DFT results

Compound & Symmetry & System & Theory & net spin moment [μB per atom] \\
\hline
hexagonal Br$_{3}$MnRb & #194 & (10$\bar{1}$0) face, 13.2 Å film & GGA-PBE & 1.00 \\
monoclinic Br$_{12}$Ir$_{2}$MnTi & #5 & - & LDA & 0.31 \\
orthorhombic CoFe$_{2}$Mn & #44 & (0 1 0) face, 4.0 Å film & GGA-PBE & 2.63 \\
tetragonal AlMn$_{3}$Zn$_{2}$ & #123 & - & GGA-PBE & 1.40 \\
L12 MnNi3 & Pm-3m & (111) surface, 8.2 Å film & GGA-PBE & 1.33 \\
CuNi2O4 & Fd-3m & - & GGA-PBE & 0.13 \\
rhombohedral ClINi & #160 & two-dimensional crystal, 1 layer & HSE03 & 0.67 \\
Ni & - & (0001)-cut slab, about 10 Å thick, with Cu for the outermost Ni & vdW-DF2 & 0.32 \\
FeSb$_{2}$ & - & (010)-cut slab, about 10 Å thick, with P for the outermost Sb & revPBE & 0.16 \\
orthorhombic MnNiP & #62 & (0 1 0) face, 5.2 Å film & LDA & 0.78 \\
orthorhombic As$_{3}$Fe$_{2}$Mn$_{3}$Ru & #38 & - & GGA-PBE & 1.41 \\
monoclinic FeS$_{2}$Te$_{2}$V & #8 & - & PBE+D3(BJ) & 0.13 \\